formula & space group & theory & result \\
\hline
BaCo2P2O8 & P2_1/c, no. 14 & r2SCAN+U & modulus of the cobalt nuclear quadrupole coupling e²Qq/h 62.2 MHz; Co NQR frequency ν_NQR (highest line) 13.3 MHz; main component V_zz of the EFG tensor at P 1.84 ×10²¹ V/m²; quadrupole asymmetry parameter for phosphorus 0.90 \\
Rh2NiMg & P4/mmm, no. 123 & r²SCAN & modulus of the nickel nuclear quadrupole coupling e²Qq/h 5.95 MHz; Ni NQR frequency ν_NQR (highest line) 2.98 MHz; main component V_zz of the EFG tensor at Rh -1.24 ×10²¹ V/m²; quadrupole asymmetry parameter for rhodium 0.93 \\
KCaFeBr5 & C2/c & r2SCAN+U+rVV10 & modulus of the calcium nuclear quadrupole coupling e²Qq/h 2.35 MHz; Ca NQR frequency ν_NQR (highest line) 0.500 MHz; main component V_zz of the EFG tensor at Fe 18.5 ×10²¹ V/m²; quadrupole asymmetry parameter for iron 0.10 \\
MgSb & Pbca, no. 61 & r2SCAN+rVV10 & modulus of the antimony nuclear quadrupole coupling e²Qq/h 543 MHz; Sb NQR frequency ν_NQR (highest line) 163 MHz \\
MnTa2B2 & P4/mbm, no. 127 & r²SCAN & modulus of the manganese nuclear quadrupole coupling e²Qq/h 33.1 MHz; Mn NQR frequency ν_NQR (highest line) 9.92 MHz; main component V_zz of the EFG tensor at B -0.26 ×10²¹ V/m²; quadrupole asymmetry parameter for boron 0.31; modulus of the boron nuclear quadrupole coupling e²Qq/h 0.259 MHz; B NQR frequency ν_NQR (highest line) 0.131 MHz \\
Ni2UB2C & I4/mmm, no. 139 & r²SCAN & modulus of the boron nuclear quadrupole coupling e²Qq/h 0.882 MHz; B NQR frequency ν_NQR (highest line) 0.441 MHz; main component V_zz of the EFG tensor at C -1.00 ×10²¹ V/m²; quadrupole asymmetry parameter for carbon 0.45 \\
GaMnTiC & P-3m1, no. 164 & r²SCAN & modulus of the manganese nuclear quadrupole coupling e²Qq/h 10.4 MHz; Mn NQR frequency ν_NQR (highest line) 3.11 MHz; main component V_zz of the EFG tensor at Ga -12.1 ×10²¹ V/m²; quadrupole asymmetry parameter for gallium 0.00; modulus of the gallium nuclear quadrupole coupling e²Qq/h 50.2 MHz; Ga NQR frequency ν_NQR (highest line) 25.1 MHz \\
TaRuMgO6 & P4_2nm, no. 102 & r²SCAN & modulus of the ruthenium nuclear quadrupole coupling e²Qq/h 7.81 MHz; Ru NQR frequency ν_NQR (highest line) 2.30 MHz; main component V_zz of the EFG tensor at Ta -8.06 ×10²¹ V/m²; quadrupole asymmetry parameter for tantalum 0.57; modulus of the tantalum nuclear quadrupole coupling e²Qq/h 618 MHz; Ta NQR frequency ν_NQR (highest line) 128 MHz \\
In2Pd8V & C2/m, no. 12 & r²SCAN & modulus of the indium nuclear quadrupole coupling e²Qq/h 83.4 MHz; In NQR frequency ν_NQR (highest line) 13.7 MHz \\
Cr2LaRbO8 & P4/nnc, no. 126 & r²SCAN & modulus of the lanthanum nuclear quadrupole coupling e²Qq/h 35.0 MHz; La NQR frequency ν_NQR (highest line) 7.51 MHz; main component V_zz of the EFG tensor at Cr -1.13 ×10²¹ V/m²; quadrupole asymmetry parameter for chromium 0.00; modulus of the chromium nuclear quadrupole coupling e²Qq/h 4.11 MHz; Cr NQR frequency ν_NQR (highest line) 2.06 MHz \\
Rh9La2Sr & R-3m, no. 166 & r²SCAN & modulus of the lanthanum nuclear quadrupole coupling e²Qq/h 7.84 MHz; La NQR frequency ν_NQR (highest line) 1.68 MHz \\
Fe2NaRbCl8 & C2/m, no. 12 & r2SCAN+U+rVV10 & modulus of the sodium nuclear quadrupole coupling e²Qq/h 0.713 MHz; Na NQR frequency ν_NQR (highest line) 0.357 MHz; main component V_zz of the EFG tensor at Fe -1.94 ×10²¹ V/m²; quadrupole asymmetry parameter for iron 0.21 \\
CsNaGa2I8 & R-3 & r2SCAN+rVV10 & modulus of the sodium nuclear quadrupole coupling e²Qq/h 0.172 MHz; Na NQR frequency ν_NQR (highest line) 0.086 MHz; main component V_zz of the EFG tensor at Ga -0.84 ×10²¹ V/m²; quadrupole asymmetry parameter for gallium 0.00; modulus of the gallium nuclear quadrupole coupling e²Qq/h 3.49 MHz; Ga NQR frequency ν_NQR (highest line) 1.75 MHz \\
BiY4SbSe2 & P2/m, no. 10 & r2SCAN+rVV10 & modulus of the antimony nuclear quadrupole coupling e²Qq/h 30.3 MHz; Sb NQR frequency ν_NQR (highest line) 9.09 MHz \\
GdLiP2S6 & P-1, no. 2 & r²SCAN & modulus of the gadolinium nuclear quadrupole coupling e²Qq/h 252 MHz; Gd NQR frequency ν_NQR (highest line) 134 MHz \\
TiSc2Te4 & C2/m, no. 12 & r2SCAN+rVV10 & modulus of the titanium nuclear quadrupole coupling e²Qq/h 25.6 MHz; Ti NQR frequency ν_NQR (highest line) 5.48 MHz \\
ZnRuNb6 & I4/mmm, no. 139 & r²SCAN & modulus of the zinc nuclear quadrupole coupling e²Qq/h 12.0 MHz; Zn NQR frequency ν_NQR (highest line) 3.59 MHz \\
Sn3InCo & C2/m, no. 12 & r²SCAN & modulus of the indium nuclear quadrupole coupling e²Qq/h 247 MHz; In NQR frequency ν_NQR (highest line) 40.2 MHz \\
C6H4Cu2N4S2 & P2_1/c, no. 14 & r2SCAN+rVV10 & modulus of the sulfur nuclear quadrupole coupling e²Qq/h 35.8 MHz; S NQR frequency ν_NQR (highest line) 18.0 MHz \\
MoNb2Ta4 & P-1, no. 2 & r²SCAN & modulus of the molybdenum nuclear quadrupole coupling e²Qq/h 0.779 MHz; Mo NQR frequency ν_NQR (highest line) 0.227 MHz \\
Ru3VTa2 & Cmmm, no. 65 & r²SCAN & modulus of the vanadium nuclear quadrupole coupling e²Qq/h 0.954 MHz; V NQR frequency ν_NQR (highest line) 0.199 MHz \\
CuMg2P2O8 & P-1, no. 2 & r2SCAN+U & modulus of the magnesium nuclear quadrupole coupling e²Qq/h 5.42 MHz; Mg NQR frequency ν_NQR (highest line) 1.61 MHz; main component V_zz of the EFG tensor at P -2.14 ×10²¹ V/m²; quadrupole asymmetry parameter for phosphorus 0.39 \\
PtNa2H2F8 & C2/m, no. 12 & r²SCAN & modulus of the hydrogen nuclear quadrupole coupling e²Qq/h 0.234 MHz; H NQR frequency ν_NQR (highest line) 0.176 MHz \\
NiCaAs & I4_1md, no. 109 & r²SCAN & modulus of the nickel nuclear quadrupole coupling e²Qq/h 9.49 MHz; Ni NQR frequency ν_NQR (highest line) 4.77 MHz; main component V_zz of the EFG tensor at As 1.61 ×10²¹ V/m²; quadrupole asymmetry parameter for arsenic 0.64; modulus of the arsenic nuclear quadrupole coupling e²Qq/h 12.1 MHz; As NQR frequency ν_NQR (highest line) 6.44 MHz \\
ThPdBaTe3 & Cmcm, no. 63 & r2SCAN+rVV10 & modulus of the thorium nuclear quadrupole coupling e²Qq/h 633 MHz; Th NQR frequency ν_NQR (highest line) 168 MHz \\
MgHf2Mo & P4/mmm & r²SCAN & modulus of the hafnium nuclear quadrupole coupling e²Qq/h 963 MHz; Hf NQR frequency ν_NQR (highest line) 206 MHz; main component V_zz of the EFG tensor at Mo 8.44 ×10²¹ V/m²; quadrupole asymmetry parameter for molybdenum 0.00; modulus of the molybdenum nuclear quadrupole coupling e²Qq/h 4.49 MHz; Mo NQR frequency ν_NQR (highest line) 1.35 MHz \\
Cs2H2P2O7 & C2/c, no. 15 & r²SCAN & modulus of the hydrogen nuclear quadrupole coupling e²Qq/h 0.142 MHz; H NQR frequency ν_NQR (highest line) 0.112 MHz; main component V_zz of the EFG tensor at P 6.04 ×10²¹ V/m²; quadrupole asymmetry parameter for phosphorus 0.97 \\
CuAlZrS4 & Imma & r²SCAN & modulus of the aluminum nuclear quadrupole coupling e²Qq/h 4.74 MHz; Al NQR frequency ν_NQR (highest line) 1.39 MHz; main component V_zz of the EFG tensor at Zr 2.56 ×10²¹ V/m²; quadrupole asymmetry parameter for zirconium 0.31; modulus of the zirconium nuclear quadrupole coupling e²Qq/h 10.9 MHz; Zr NQR frequency ν_NQR (highest line) 3.21 MHz \\
LaZrSn & P4/nmm & r²SCAN & modulus of the zirconium nuclear quadrupole coupling e²Qq/h 7.18 MHz; Zr NQR frequency ν_NQR (highest line) 2.15 MHz; main component V_zz of the EFG tensor at Sn 0.13 ×10²¹ V/m²; quadrupole asymmetry parameter for tin 0.00 \\
MgCuSi2P4 & I-4 & r²SCAN & modulus of the copper nuclear quadrupole coupling e²Qq/h 3.11 MHz; Cu NQR frequency ν_NQR (highest line) 1.55 MHz; main component V_zz of the EFG tensor at P -5.59 ×10²¹ V/m²; quadrupole asymmetry parameter for phosphorus 0.92 \\
Sr2CuZn6Al & R-3m & r²SCAN & modulus of the copper nuclear quadrupole coupling e²Qq/h 12.6 MHz; Cu NQR frequency ν_NQR (highest line) 6.32 MHz; main component V_zz of the EFG tensor at Zn -5.24 ×10²¹ V/m²; quadrupole asymmetry parameter for zinc 0.24; modulus of the zinc nuclear quadrupole coupling e²Qq/h 15.5 MHz; Zn NQR frequency ν_NQR (highest line) 4.58 MHz \\
Mn3V3Si2 & R32, no. 155 & r²SCAN & modulus of the manganese nuclear quadrupole coupling e²Qq/h 11.0 MHz; Mn NQR frequency ν_NQR (highest line) 3.28 MHz; main component V_zz of the EFG tensor at Si 0.13 ×10²¹ V/m²; quadrupole asymmetry parameter for silicon 0.00 \\